DFT results

Formula & System & Method & Remark & lg(k_rev/s⁻¹) at 300 °C, site-normalised, unit coverages \\
\hline
the reaction Rh(EtCp)(cod)* + O* → Rh(cyclo[C(CHCH3)CHCHCHCH])(cod)* + OH* on Rh(211) & cod: 1,5-cyclooctadiene & harmonic transition-state theory on r²SCAN+rVV10//rev-vdW-DF2 & the same calculation in rev-vdW-DF2 missed its lab check on barriers; a bond is so stretched that an adsorbate may be little more than its pieces; an adsorbate's ring lies on the surface, and has nearly left its metal; the barrier may be far too high, as the path may not begin at the reactant's lowest pose; the slab's lower magnetic state isn't used & -11.9 \\
the reaction N2H4* → NH2NH* + H* on Ir(111) precovered with 2.9 CH2CHCH2 per nm² & 1.03 nm² cell & harmonic transition-state theory on RPBE//rev-vdW-DF2 & the layer rearranges into a higher form than its reference, and a lower one may exist & 7.0 \\